{"formula": "near-interface V_O at the 4H-SiC(1-100)/SiO2 interface", "case": "distance to interface 2 = 0.3 Å, in a-SiO2, Si coordination number 2", "xc": "TASK", "remark": "one site in one model; shallow levels aren't counted", "equilibrium defect charge for any Fermi-level position in the band gap of 4H-SiC [e]": 0.00}